Computed values

## TiVNb₂O₈ (Immm, no. 71)
HSE06 results
formation enthalpy: -2.8 eV/atom

## Ag₂AuTlTiO₄ (P-42m, no. 111)
LDA results
remark: doubtful: it includes the strain energy of another functional's geometry
formation enthalpy: -0.9 eV/atom

## BaCa₂Si₆ (R-3, no. 148)
LAK results
remark: doubtful: it includes the strain energy of another functional's geometry
formation enthalpy: -0.3 eV/atom

## TiPtZn (Cmcm, no. 63)
vdW-DF2 results
formation enthalpy: -0.7 eV/atom

## BaCuZnAs₂ (I-4m2, no. 119)
PBEsol results
formation enthalpy: -0.6 eV/atom

## NbIr₂ (Cmcm, no. 63)
rSCAN results
remark: doubtful: it includes the strain energy of another functional's geometry
formation enthalpy: -0.5 eV/atom

## TiIrPtAu (Pmmm, no. 47)
LDA results
formation enthalpy: -0.6 eV/atom

## PdAuAgCu (P4mm, no. 99)
HSE06 results
formation enthalpy: -0.1 eV/atom

## Ga2AlP3 (Pmm2)
r2SCAN results
formation enthalpy: -0.6 eV/atom

## NiWF₆ (R-3, no. 148)
r2SCAN results
formation enthalpy: -2.5 eV/atom

## ordered Rb₀.₆Na₀.₄I (Immm, no. 71)
LDA results
remark: doubtful: it includes the strain energy of another functional's geometry
formation enthalpy: -1.6 eV/atom

## Zr4RhGe (I422)
r2SCAN+SOC results
formation enthalpy: -0.7 eV/atom

## TiRhAl₅ (P4/mmm, no. 123)
HSE06 results
formation enthalpy: -0.7 eV/atom

## AgCoS2 (C2/m)
HSE06 results
formation enthalpy: -0.5 eV/atom

## Fr2KLaI6 (Fm-3m)
PBEsol results
formation enthalpy: -1.7 eV/atom

## ordered Cs₀.₂₅K₀.₂₅Rb₀.₅LiTe (I4mm, no. 107)
MACE-MPA-0 (machine-learned potential) results
formation enthalpy: -1.1 eV/atom

## Hf2PdPt3 (P4mm)
AM05 results
remark: doubtful: it includes the strain energy of another functional's geometry
formation enthalpy: -1.0 eV/atom

## B₂NP (P-4m2, no. 115)
LDA results
formation enthalpy: -0.5 eV/atom

## ZrTiPdIn (P4mm, no. 99)
rSCAN results
remark: doubtful: it includes the strain energy of another functional's geometry
formation enthalpy: -0.4 eV/atom

## Lu₂Zr₂Se₇ (Fd-3m, no. 227)
r2SCAN results
formation enthalpy: -1.5 eV/atom

## CsIrSe2 (P63/mmc)
rSCAN results
formation enthalpy: -0.7 eV/atom

## CaCl2-type RuO2 (Pnnm)
RPA@r2SCAN results
formation enthalpy: -1.0 eV/atom
measured: RuO2 (P42/mnm): formation enthalpy -305 kJ/mol, or -1.054 eV/atom

## BaPdPbSi2 (I4mm)
SevenNet-l3i5 (machine-learned potential) results
formation enthalpy: -0.4 eV/atom

## RbNa₂AgS₂ (Pnnm, no. 58)
SevenNet-l3i5 (machine-learned potential) results
remark: doubtful: it relaxed to a cell whose proportions differ from the given one's by over 8%
formation enthalpy: -0.9 eV/atom

## HfZrTiTe6 (P3m1)
r2SCAN+rVV10 results
remark: doubtful: it includes the strain energy of another functional's geometry
formation enthalpy: -0.9 eV/atom

## TaPt (P4/mmm, no. 123)
PBEsol results
formation enthalpy: -0.7 eV/atom

## O3-NiO₂
rVV10 results
formation enthalpy: -0.9 eV/atom

## LaYCu₂O₄ (P-6m2, no. 187), 2 + 2 superlattice
rev-vdW-DF2 results
remark: doubtful: it includes the strain energy of another functional's geometry
formation enthalpy: -2.5 eV/atom

## CaAgCu (P4/nmm)
r2SCAN results
formation enthalpy: -0.1 eV/atom

## MgCdZn2Te4 (Cm)
PBEsol+D3(BJ) results
remark: doubtful: it includes the strain energy of another functional's geometry
formation enthalpy: -0.4 eV/atom

## Pd₅GeP (P4/mmm, no. 123)
HSE06 results
formation enthalpy: -0.6 eV/atom

## In₂SSe₂ (Cm, no. 8)
LDA results
formation enthalpy: -0.6 eV/atom